{"compound": "Pd6PtFe", "space_group": "P4/mmm", "method": "LDA", "density of states within about 0.2 eV of the Fermi level [states/eV per atom]": 1.226, "spin polarisation near the Fermi level [%]": -16.91, "largest spin moment on one atom [μB]": 3.157}
{"compound": "BiFeSrBaSe6", "space_group": "F-43m", "system": "at a pressure of 0.5 GPa", "method": "PBE", "density of states within about 0.2 eV of the Fermi level [states/eV per atom]": 0.879, "spin polarisation near the Fermi level [%]": -21.47, "largest spin moment on one atom [μB]": 2.609}
{"compound": "La2CuVS6", "space_group": "Fm-3m", "method": "PBEsol", "density of states within about 0.2 eV of the Fermi level [states/eV per atom]": 0.555, "spin polarisation near the Fermi level [%]": 50.77, "largest spin moment on one atom [μB]": 0.705}
{"compound": "NbAg", "space_group": "P4/nmm", "system": "-0.5% biaxial strain in the (001) plane", "method": "PBE", "density of states within about 0.2 eV of the Fermi level [states/eV per atom]": 0.806, "mean Fermi velocity [10⁵ m/s]": 4.006}